According to DFT-PBE, AlGa4PAs4 (space group No. 8) (under biaxial strain of +2.25% in the (001) plane) has a hole effective mass (harmonic mean over directions) of 0.128 m₀.

According to PBE+D3, ordered AlSb0.25As0.75 (space group No. 215) has a hole effective mass (harmonic mean over directions) of 0.203 m₀, a G_Hill of 38.00 GPa, an E_VRH of 95.26 GPa, an elastic stiffness constant C11 of 99.20 GPa and an elastic stiffness constant C12 of 46.95 GPa.

According to vdW-DF-cx, ZnCdSSe (space group No. 160) has a hole effective mass (harmonic mean over directions) of 0.261 m₀.

At the DFT-r2SCAN level, trigonal potassium hexafluorogermanate (+0.75% [0001] uniaxial strain) (remark: doubtful) shows a hole effective mass (harmonic mean over directions) of 6.527 m₀.

At the DFT-PBE level, BiCs (space group No. 14) ([001], [010] shear strain component = +2.25%) shows a hole effective mass (harmonic mean over directions) of 0.519 m₀, a ΔE vs. the undeformed cell of 0.402 meV per atom and a shear component of the stress tensor of 0.114 GPa.

According to GLLB-SC, Pt2Ti2GeSi (space group No. 160) (under biaxial strain of +2% in the (11-20) plane) has a hole effective mass (harmonic mean over directions) of 0.651 m₀.

According to SCAN, TiAl2MgO6 (space group No. 123) has a hole effective mass (harmonic mean over directions) of 0.700 m₀.

At the DFT-PBEsol level, HfAl2BaO6 (space group No. 155) shows a hole effective mass (harmonic mean over directions) of 1.062 m₀.